First-principles data

Crystal & Symmetry & System & Method & Remark & Result & experiment \\
\hline
BiMnSrH & P4/nmm, No. 129 & - & HSE & with a line 89% as strong at 718 cm⁻¹ & wavenumber of the most intense infrared band calculated with HSE06 766 cm-1 & - \\
InMg$_{2}$N & P6$_{3}$/mmc, No. 194 & - & G₀W₀@r2SCAN & - & τ$_{e}$ at 2 eV (G₀W₀) 6.2 fs; hot-electron inelastic mean free path at 2 eV calculated with G0W0 9.3 nm; hot-electron inelastic mean free path at 5 eV calculated with G0W0 1.5 nm; inelastic lifetime τ of 2 eV holes in the G0W0 approximation 6.0 fs; hole IMFP at 2 eV (G0W0) 2.7 nm & - \\
GaLi$_{3}$H & Pm$\bar{3}$m, No. 221 & - & r²SCAN & - & shear modulus μ 28 GPa; Young modulus 65 GPa & - \\
TlBiS4 & Pcca & temperature: 900, bands: hse06, carriers: electrons, doping: 19 & perturbation theory (r2SCAN) & - & ε$_{∞}$ (AMSET input) 10.9 & - \\
SrBeSi & P63/mmc & (10-12) surface & r²SCAN & - & workfunction 3.20 eV & - \\
FeBiCs$_{4}$O$_{6}$ & Pmmn, No. 59 & - & r2SCAN+U & - & magnetization M 0.00 Bohr magnetons per atom & - \\
Sn$_{2}$SbTe & P4/mmm, No. 123 & - & rev-vdW-DF2 & - & density 6.62 g/cm3; ΔE vs. competing phases 28 meV per atom; N(E$_{F}$) 0.55 per eV per atom & - \\
TiZr$_{2}$O$_{3}$ & P$\bar{6}$2m, No. 189 & - & r²SCAN & - & density 6.33 g/cm3; ΔE vs. competing phases 49 meV per atom; cohesive energy E$_{c}$ 6.93 eV/atom; N(E$_{F}$) 0.04 per eV per atom & - \\
Co$_{2}$BeO$_{4}$ & Fd$\bar{3}$m, No. 227 & element: O, hole: whole & r2SCAN, with a whole hole & - & first inflection point of the O K-edge with a full core hole 531.0 eV; photon energy of the first O K-edge NEXAFS peak (FCH) 531.4 eV; σ$_{abs}$ at the first O K-edge XAS peak (FCH) 1.527 Mb; energy of the strongest O K-edge peak (full core hole) 531.4 eV & - \\
CuZn2GaSe4 & P-42m & - & r²SCAN & - & magnetization M 0.00 Bohr magnetons per atom & - \\
ScHS & P$\bar{6}$m2, No. 187 & carriers: holes & HSE & - & m$_{h}$* in the lightest direction (HSE06) 0.12 m_0; m$_{h}$* in the heaviest direction (HSE06) 0.82 m_0; assured hole density-of-states effective mass (HSE06) 0.22 m_0; valence band complexity factor N$_{v}$*K* from HSE06 1.5; assured hole Fermi surface complexity factor (HSE06) 1.5; min[E$_{VB1}$(k) − E$_{VB2}$(k)] for the top two valence bands near the VBM (HSE06) 1.87 eV & - \\
CsTi$_{3}$GeBi$_{4}$ & P6/mmm, No. 191 & - & r²SCAN & the magnetic order is undecided & max. atomic moment 0.51 Bohr magnetons; μ$_{0M}$ 0.08 T; Fermi-level spin polarization magnitude 39 %; ferromagnetic stabilization energy relative to the lowest competing magnetic order 0.0 meV per magnetic atom & - \\
Ag$_{2}$NOF$_{7}$ & P1, No. 1 & - & HSE & - & computed direct band gap 2.99 eV & - \\
LaTa2O6 & Pnma & - & r²SCAN & - & formation energy per atom -3.29 eV/atom & - \\
Ir2Si3S3 & R-3 & - & r2SCAN+rVV10 & - & volume per atom 16.9 Å³/atom & - \\
Cs$_{3}$SbF$_{6}$ & P2$_{1}$, No. 4 & - & r²SCAN & - & volume per atom 22.6 Å³/atom & - \\
Pd2I3Br & P21 & - & an optimally tuned hybrid (PBE-based, with a spin-orbit correction) & - & computed lowest direct band gap minus fundamental band gap from the optimally tuned hybrid 0.23 eV & - \\
CdSiAs$_{2}$ & Pna2$_{1}$, No. 33 & - & HSEsol & - & computed direct band gap 1.66 eV; density 5.15 g/cm3 & CdSiAs2 (chalcopyrite, I-42d): band gap = 1.6 eV (298 K), density = 5.117 g/cm³ (X-ray) \\
LiAgCdSnSe4 & I-4 & - & r²SCAN & - & magnetization M 0.00 Bohr magnetons per atom & - \\
CuSi2 & Fm-3m & - & r²SCAN & - & volume per atom 14.7 Å³/atom & - \\
ReOs$_{2}$Bi$_{3}$O$_{11}$ & Pnnn, No. 48 & - & r²SCAN & - & max. atomic moment 0.56 Bohr magnetons; μ$_{0M}$ 0.00 T; Fermi-level spin polarization magnitude 0.00 %; ferromagnetic stabilization energy relative to the lowest competing magnetic order -21 meV per magnetic atom & - \\
AgCu$_{4}$Dy & F$\bar{4}$3m, No. 216 & - & GGA-PBEsol & - & K$_{0}$ 129 GPa & - \\
Lu$_{3}$CaCO$_{3}$ & I4$_{1}$32, No. 214 & - & r²SCAN & - & magnetization M 0.00 Bohr magnetons per atom & - \\
Ni$_{2}$PO$_{4}$F & P2$_{1}$/c, No. 14 & - & r²SCAN & - & magnetization M 0.00 Bohr magnetons per atom & - \\